DFT results

An O atom (bonded to 1 In, 1 Ga and 2 Zn; 3.35 Å from the defect) at an O vacancy holding two H (charge +2; as one H on metal and a hydroxyl; the missing O was bonded to 1 In, 1 Ga and 1 Zn; nearest metals Ga at 1.8 Å, Zn at 2.1 Å, In at 2.1 Å, Ga at 3.0 Å and Zn at 3.6 Å) in non-crystalline In–Ga–Zn oxide with [In]:[Ga]:[Zn] = 2:1:1 was studied in LAK on r²SCAN geometries (remark: such values missed their lab check; a learned potential made the glass; includes a lasting rearrangement of the glass), where its quadrupole coupling C_Q of ¹⁷O equals 1.57 MHz. Within HSE06 on r²SCAN geometries, an O atom (bonded to 3 Ga; 2.50 Å from the defect) at an O vacancy holding two H (charge +2; as one H on metal and a hydroxyl; the missing O was bonded to 4 Ga; nearest metals Ga at 1.8 Å, Ga at 2.1 Å, Ga at 2.2 Å, Ga at 2.4 Å and Ga at 3.3 Å) in Ga2O3 in the amorphous state (remark: such values missed their lab check; a learned potential made the glass) is found to have a quadrupole coupling C_Q of ¹⁷O of -4.92 MHz. An O atom (neighbours Zn at 1.97 Å (which has 4 O), In at 2.20 Å (5 O), In at 2.27 Å (7 O), In at 2.37 Å (6 O); 2.76 Å from the defect) at an O vacancy (charge +2; the missing O was bonded to 3 In; nearest metals In at 2.1 Å, In at 2.6 Å, In at 3.4 Å, In at 3.5 Å and In at 3.5 Å) in amorphous In-Zn mixed oxide with a molar In-to-Zn ratio of 2:1 was studied in r²SCAN (remark: such values missed their lab check; a learned potential made the glass), where its quadrupole coupling C_Q of ¹⁷O equals -2.89 MHz and its field-gradient asymmetry η equals 0.32. Within HSE06 on r²SCAN geometries, an O atom (bonded to 1 In, 1 Ga and 1 Zn; 3.28 Å from the defect) at an O vacancy holding one H (charge +1; as H on metal; the missing O was bonded to 1 In and 2 Zn; nearest metals Zn at 2.0 Å, Zn at 2.2 Å, In at 2.5 Å, Zn at 3.0 Å and In at 3.1 Å) in amorphous In-Ga-Zn oxide (In:Ga:Zn = 2:1:3) (remark: such values missed their lab check; a learned potential made the glass) is found to have a quadrupole coupling C_Q of ¹⁷O of 4.89 MHz. Within LAK on r²SCAN geometries, an O atom (bonded to 2 In and 1 Ga; 3.57 Å from the defect) at interstitial H (charge -1; as H on metal; nearest metals In at 1.7 Å, Ga at 2.8 Å, Ga at 3.5 Å and Zn at 3.7 Å) in amorphous InGaZnO4 of low density (4.75 g/cm³) (remark: such values missed their lab check; a learned potential made the glass; usually not the lowest form at this charge) is found to have a quadrupole coupling C_Q of ¹⁷O of 4.40 MHz. Within r²SCAN, an O atom (bonded to 3 In; 2.52 Å from the defect) at interstitial H (charge -1; as H on metal; nearest metals In at 1.9 Å, In at 2.0 Å, In at 2.8 Å, In at 2.8 Å and In at 3.1 Å) in In2O3 in the amorphous state (remark: such values missed their lab check; a learned potential made the glass; usually not the lowest form at this charge; includes a lasting rearrangement of the glass) is found to have a quadrupole coupling C_Q of ¹⁷O of 3.98 MHz and a field-gradient asymmetry η of 0.28. Within r²SCAN, an O atom (bonded to 2 In and 1 Ga at 1.88 to 2.16 Å) in amorphous In-Ga mixed oxide with a molar In-to-Ga ratio of 1:1 (defect-free quenched configuration #2) (remark: such values missed their lab check; a learned potential made the glass) is found to have a quadrupole coupling C_Q of ¹⁷O of 4.02 MHz and a field-gradient asymmetry η of 0.20. Within LAK on r²SCAN geometries, an O atom (bonded to 2 Ga and 1 Zn; 2.93 Å from the defect) at an O vacancy holding one H (charge -1; as H on metal; the missing O was bonded to 1 In and 2 Ga; nearest metals Ga at 1.8 Å, Ga at 2.0 Å, Ga at 2.8 Å, In at 3.0 Å and Zn at 3.3 Å) in non-crystalline In–Ga–Zn oxide with [In]:[Ga]:[Zn] = 1:3:2 (remark: such values missed their lab check; a learned potential made the glass; metals trap two of the electrons, and in HSE06 such forms are almost never as stable as charge +1; includes a lasting rearrangement of the glass) is found to have a quadrupole coupling C_Q of ¹⁷O of 4.58 MHz. An O atom (bonded to 2 In and 2 Zn; 3.37 Å from the defect) at an O vacancy holding one H (charge +1; as H on metal; the missing O was bonded to 2 In, 1 Ga and 1 Zn; nearest metals Ga at 1.9 Å, Zn at 2.5 Å, In at 2.7 Å, In at 3.1 Å and In at 3.6 Å) in non-crystalline In–Ga–Zn oxide with [In]:[Ga]:[Zn] = 3:2:1 was studied in HSE06 on r²SCAN geometries (remark: such values missed their lab check; a learned potential made the glass), where its quadrupole coupling C_Q of ¹⁷O equals 2.00 MHz. Within r²SCAN with semicore states, an O atom (bonded to 2 In and 2 Zn at 1.95 to 2.22 Å) in non-crystalline In–Ga–Zn oxide with [In]:[Ga]:[Zn] = 3:1:2 (defect-free quenched configuration #6) (remark: such values missed their lab check; a learned potential made the glass; the sign means little, as η is near 1) is found to have a quadrupole coupling C_Q of ¹⁷O of 1.60 MHz. Within r²SCAN, an O atom (bonded to 4 In at 2.13 to 2.32 Å) in amorphous In-Ga mixed oxide with a molar In-to-Ga ratio of 3:1 (defect-free quenched configuration #1) (remark: such values missed their lab check; a learned potential made the glass) is found to have a quadrupole coupling C_Q of ¹⁷O of -2.02 MHz and a field-gradient asymmetry η of 0.36. Within HSE06 on r²SCAN geometries, an O atom (bonded to 1 In and 2 Ga; 2.74 Å from the defect) at an O vacancy (charge +2; the missing O was bonded to 2 Ga and 1 Zn; nearest metals Zn at 2.1 Å, Ga at 2.7 Å, Ga at 2.9 Å, Ga at 3.3 Å and Ga at 3.3 Å) in non-crystalline In–Ga–Zn oxide with [In]:[Ga]:[Zn] = 1:2:1 (remark: such values missed their lab check; a learned potential made the glass; includes a lasting rearrangement of the glass) is found to have a quadrupole coupling C_Q of ¹⁷O of 5.18 MHz. An O atom (bonded to 1 In, 1 Ga and 2 Zn at 1.82 to 2.26 Å) in non-crystalline In–Ga–Zn oxide with [In]:[Ga]:[Zn] = 4:2:3 (defect-free quenched configuration #6) was studied in r²SCAN (remark: such values missed their lab check; a learned potential made the glass), where its quadrupole coupling C_Q of ¹⁷O equals 1.89 MHz and its field-gradient asymmetry η equals 0.84. Within LAK on r²SCAN geometries, an O atom (bonded to 1 In and 2 Ga at 1.83 to 2.44 Å) in amorphous In-Ga mixed oxide with a molar In-to-Ga ratio of 1:2 (defect-free quenched configuration #2) (remark: such values missed their lab check; a learned potential made the glass) is found to have a quadrupole coupling C_Q of ¹⁷O of 4.36 MHz. Within r²SCAN, an O atom (bonded to 2 In, 1 Ga and 1 Zn; 3.01 Å from the defect) at interstitial H (charge -1; as H on metal; nearest metals In at 1.9 Å, In at 2.0 Å, Ga at 2.8 Å, Ga at 3.0 Å and In at 3.3 Å) in non-crystalline In–Ga–Zn oxide with [In]:[Ga]:[Zn] = 2:2:1 (remark: such values missed their lab check; a learned potential made the glass; usually not the lowest form at this charge) is found to have a quadrupole coupling C_Q of ¹⁷O of -1.69 MHz and a field-gradient asymmetry η of 0.64. An O atom (bonded to 2 Ga and 1 Zn at 1.80 to 2.02 Å) in amorphous Ga-Zn mixed oxide with a molar Ga-to-Zn ratio of 2:1 (defect-free quenched configuration #2) was studied in LAK on r²SCAN geometries (remark: such values missed their lab check; a learned potential made the glass), where its quadrupole coupling C_Q of ¹⁷O equals -4.47 MHz. An O atom (bonded to 2 In, 1 Ga and 1 Zn at 1.91 to 2.24 Å) (the lower in coupling of 2 such) in non-crystalline In–Ga–Zn oxide with [In]:[Ga]:[Zn] = 3:1:1 (defect-free quenched configuration #1) was studied in HSE06 on r²SCAN geometries (remark: such values missed their lab check; a learned potential made the glass; the sign means little, as η is near 1), where its quadrupole coupling C_Q of ¹⁷O equals -1.96 MHz. An O atom (bonded to 4 In; 3.12 Å from the defect) at an O vacancy holding two H (charge +2; as one H on metal and a hydroxyl; the missing O was bonded to 4 In; nearest metals In at 2.0 Å, In at 2.1 Å, In at 2.4 Å, In at 2.6 Å and In at 3.5 Å) in amorphous In-Zn mixed oxide with a molar In-to-Zn ratio of 1:1 was studied in r²SCAN (remark: such values missed their lab check; a learned potential made the glass), where its quadrupole coupling C_Q of ¹⁷O equals 1.42 MHz and its field-gradient asymmetry η equals 0.35. An O atom (bonded to 2 Ga and 1 Zn; to 1 In and 2 Ga without the defect; 3.13 Å from the defect) at an O vacancy holding one H (charge -1; as H on metal; the missing O was bonded to 2 In and 1 Ga; nearest metals Ga at 1.8 Å, In at 2.2 Å, In at 2.2 Å, Ga at 3.4 Å and In at 3.5 Å) in non-crystalline In–Ga–Zn oxide with [In]:[Ga]:[Zn] = 2:3:1 was studied in HSE06 on r²SCAN geometries (remark: such values missed their lab check; a learned potential made the glass; it may ionize in a larger cell; metals trap two of the electrons, and in HSE06 such forms are almost never as stable as charge +1; includes a lasting rearrangement of the glass), where its quadrupole coupling C_Q of ¹⁷O equals 5.73 MHz. Within HSE06 on r²SCAN geometries, an O atom (bonded to 3 In; to 4 In without the defect; 2.78 Å from the defect) at an O vacancy holding one H (charge +1; as H on metal; the missing O was bonded to 2 In and 2 Zn; nearest metals Zn at 1.8 Å, Zn at 2.3 Å, In at 2.5 Å, In at 2.6 Å and Zn at 2.8 Å) in amorphous In-Zn mixed oxide with a molar In-to-Zn ratio of 1:3 (remark: such values missed their lab check; a learned potential made the glass) is found to have a quadrupole coupling C_Q of ¹⁷O of 4.50 MHz. An O atom (bonded to 3 In and 1 Zn; 3.67 Å from the defect) at interstitial H (charge +1; as a hydroxyl; nearest metals In at 2.7 Å, In at 2.8 Å, In at 2.9 Å, In at 3.0 Å and In at 3.1 Å) in non-crystalline In–Ga–Zn oxide with [In]:[Ga]:[Zn] = 4:1:1 was studied in r²SCAN (remark: such values missed their lab check; a learned potential made the glass; includes a lasting rearrangement of the glass), where its quadrupole coupling C_Q of ¹⁷O equals -1.88 MHz and its field-gradient asymmetry η equals 0.20.